DFT results

Formula & Space group & System & Functional & Result \\
\hline
Zr6AlC4 & No. 63 & (001) surface & RPBE & adsorption energy of CO by RPBE -1.91 eV \\
ZnTeO4 & No. 14 & - & r²SCAN & theoretical band gap 1.38 eV \\
Co4Ni15Zn & P4/mmm & - & r²SCAN & energy of the cheapest swap of two unlike atoms -0.13 eV \\
wurtzite BP & - & - & HSE06 with spin-orbit coupling & excess of the least direct gap over the band gap by HSE06 with spin-orbit coupling 1.90 eV; narrowing of HSE06's band gap by spin-orbit coupling 0.02 eV \\
ZrMoC2 & No. 194 & - & r²SCAN & density 7.68 g/cm³; cohesive energy 7.23 eV/atom; states at Fermi level 0.03 per eV per atom \\
Ta2Te3O14 & No. 14 & - & r²SCAN & formation energy -1.72 eV per atom \\
HgZn3S4 & Pmn21 & - & r2SCAN+rVV10 & formation energy -0.77 eV per atom \\
Tl3Sc5O12 & No. 1 & - & r²SCAN & density 6.58 g/cm³; energy above competing phases 43 meV/atom; cohesive energy 5.67 eV/atom \\
Si2BP & No. 122 & - & r2SCAN+rVV10 & elongation of the equilibrium shape 1; flatness of the equilibrium shape 1; mean surface energy of the equilibrium shape 1.90 J/m²; formation energy of a 5 nm particle 0.013 eV per atom; sphericity of the equilibrium shape 0.96 \\
BiTaO4 & No. 13 & zirconium atom occupying a tantalum lattice site & the study of a defect (r2SCAN, against HSE06's band edges) & defect's formation energy in mid-gap, under the growth that favours it -0.41 eV \\
Ba4CuZn3Si19 & R3c & (02-21) surface & r²SCAN & surface energy 0.87 J/m² \\
Zn11SnTe8Se4 & No. 1 & - & r²SCAN & theoretical band gap 0.98 eV \\
B2AsP & No. 33 & interstitial hydrogen & r2SCAN, against HSE06's band edges & defect's donor level, below the conduction-band bottom 1.28 eV; defect's deepest level, from the nearer band edge 0.62 eV; defect's acceptor level, above the valence-band top 0.62 eV; formation energy of interstitial H⁺ at the valence-band top 2.62 eV \\
Li2ZnSiTe4 & No. 82 & - & HSE & theoretical band gap 2.46 eV \\
Y4O4TeF2 & No. 139 & interstitial hydrogen & the study of a defect (r2SCAN, against HSE06's band edges) & defect's formation energy in mid-gap, under the growth that favours it 1.50 eV \\
K2Mg2BiSb & No. 99 & - & r²SCAN & shear modulus 15 GPa; Young's modulus 38 GPa \\
TiBeC & P63/mmc & (11-28) surface & r²SCAN & surface energy 2.92 J/m² \\
Sr-åkermanite (Sr2MgSi2O7) & - & - & an estimate of Ce³⁺'s light (r2SCAN+U ΔSCF and a learned potential's force constants, scaled to measurement) & estimated energy of Ce³⁺'s 5d-4f emission 3.55 eV \\
Ni2GaSi & P21 & slab: large & r²SCAN & adsorption energy of Cl by r2SCAN -1.14 eV \\
LuPaO4 & No. 123 & - & HSE & theoretical least direct gap 4.21 eV \\
Ta2NiAl3 & No. 194 & - & r²SCAN & spin polarisation of the current, negative for the minority spin 0.00 %; lowest plasma frequency of any direction 2.32 eV; highest plasma frequency of any direction 4.11 eV; resistivity times mean free path 23.4 10⁻¹⁶ Ω m²; resistivity times mean free path, along the best axis 13.2 10⁻¹⁶ Ω m²; resistivity times mean free path, along the worst axis 37.8 10⁻¹⁶ Ω m² \\
GaTeCl & No. 62 & sulfur atom occupying a chlorine lattice site & the study of a defect (r2SCAN+rVV10, against HSE06's band edges) & defect's formation energy in mid-gap, under the growth that favours it 1.37 eV \\
LiPd2ScTe2 & No. 115 & - & r2SCAN+rVV10 & bulk modulus 82 GPa \\
Sc2MnAl3 & No. 166 & (12-32) surface & r²SCAN & work function 3.84 eV \\